- Ge (#227), ordered alloy with sulfur at a site fraction x = 1/16 on the germanium sublattice, R3m Ge15S cell, zero net charge, [111] tensile loading, transverse and shear stresses relaxed: RPBE true stress at 1% tensile strain 0.80 GPa, true stress at 2.5% tensile strain 1.81 GPa, true stress at 5% tensile strain 3.27 GPa, true stress at 7.5% tensile strain 4.77 GPa, true stress at 10% tensile strain 5.98 GPa, true stress at 12.5% tensile strain 6.80 GPa
- BaSnO3 (Pm-3m), cubic perovskite structure, in tension along [100], other stresses relaxed: RPBE (remark: past the first instability in r2SCAN) true stress at 7.5% tensile strain 9.96 GPa, true stress at 10% tensile strain 11.8 GPa, true stress at 12.5% tensile strain 13.1 GPa, true stress at 15% tensile strain 14.0 GPa, true stress at 17.5% tensile strain 14.5 GPa, true stress at 20% tensile strain 14.8 GPa
- N1 Ti1 (#225), ordered alloy with chlorine at a site fraction x = 1/8 on the nitrogen sublattice, neutral Ti8N7Cl cell of symmetry Fm-3m, in tension along [100], other stresses relaxed: r²SCAN true stress at 15% tensile strain 26.2 GPa, true stress at 17.5% tensile strain 26.3 GPa, true stress at 20% tensile strain 25.7 GPa, true stress at 22.5% tensile strain 25.0 GPa
- S2 W1 (#194), 2H, tensile loading ∥ [10-10], uniaxial stress state: rev-vdW-DF2 true stress at 30% tensile strain 27.6 GPa, true stress at 32.5% tensile strain 26.3 GPa
- BaZrO3 (Pm-3m), cubic perovskite structure, in tension along [111], other stresses relaxed: r²SCAN (remark: past the first instability in r2SCAN) true stress at 37.5% tensile strain 51.0 GPa, true stress at 40% tensile strain 52.4 GPa, true stress at 42.5% tensile strain 53.6 GPa, true stress at 45% tensile strain 54.5 GPa, true stress at 47.5% tensile strain 55.2 GPa, true stress at 50% tensile strain 55.5 GPa
- Al3 Ta1 (#139), D022 lattice held at a constant hydrostatic pressure of 8 GPa and strained in tension along [001], other stresses relaxed, stress and strain counted from the state at pressure: RPBE (remark: past the first instability in r2SCAN) true stress at 32.5% tensile strain 36.1 GPa
- Mo (#229), ordered alloy with lanthanum at a site fraction x = 1/16 on the molybdenum sublattice, uncharged Mo15La ordered cell, symmetry Pm-3m, pulled along [100] under uniaxial stress: r²SCAN true stress at 1% tensile strain 3.52 GPa, true stress at 2.5% tensile strain 8.48 GPa, true stress at 5% tensile strain 15.7 GPa, true stress at 7.5% tensile strain 21.1 GPa, true stress at 8.8% tensile strain 22.9 GPa, true stress at 10% tensile strain 23.9 GPa
- C1 Hf1 (#225), under uniaxial tension along [110], all other stress components relaxed: r²SCAN (remark: past the first instability in r2SCAN) true stress at 17.5% tensile strain 52.4 GPa, true stress at 20% tensile strain 55.6 GPa, true stress at 22.5% tensile strain 58.0 GPa, true stress at 25% tensile strain 59.5 GPa, true stress at 27.5% tensile strain 60.2 GPa, true stress at 30% tensile strain 60.2 GPa
- Al3Sc (Pm-3m), L12 structure, under a constant hydrostatic pressure of 8 GPa, in tension along [100], other stresses relaxed, stress and strain counted from the hydrostatic state: r²SCAN true stress at 15% tensile strain 21.3 GPa
- F2 Mg1 (#136), rutile-type, [100] uniaxial tension, all other stress components relaxed: RPBE true stress at 15% tensile strain 9.70 GPa, true stress at 17.5% tensile strain 10.5 GPa, true stress at 20% tensile strain 10.8 GPa, true stress at 22.5% tensile strain 10.8 GPa, true stress at 25% tensile strain 10.5 GPa
- N1 Zr1 (#225), under uniaxial strain perpendicular to (110), in-plane lattice parameters fixed: RPBE (remark: past the first instability in r2SCAN) true stress at 18% tensile strain 40.2 GPa, true stress at 21% tensile strain 42.2 GPa, true stress at 24% tensile strain 43.2 GPa, true stress at 27% tensile strain 43.4 GPa, true stress at 30% tensile strain 43.2 GPa, true stress at 33% tensile strain 42.7 GPa
- Mo3 Si1 (#223), structure type Cr3Si, tensile axis ∥ [111], other σ_ij = 0: r²SCAN true stress at 15% tensile strain 30.6 GPa, true stress at 17.5% tensile strain 32.3 GPa, true stress at 20% tensile strain 32.8 GPa, true stress at 22.5% tensile strain 32.2 GPa, true stress at 25% tensile strain 30.6 GPa
- Ru (P63/mmc), ordered alloy with P on 1 of 16 Ru sites, neutral Ru15P cell of symmetry Pm, in tension along [0001], other stresses relaxed: r²SCAN (remark: run without spin, though a magnetic state lies lower at the highest stress; the cell distorts with no load, and only one orientation of that was followed) true stress at 10.6% tensile strain 30.5 GPa, true stress at 11.2% tensile strain 29.7 GPa, true stress at 12.5% tensile strain 28.7 GPa
- AlAs (F-43m), under a constant hydrostatic pressure of 8 GPa, in tension along [100], other stresses relaxed, stress and strain counted from the hydrostatic state: RPBE (remark: past the first instability in r2SCAN) true stress at 32.5% tensile strain 23.5 GPa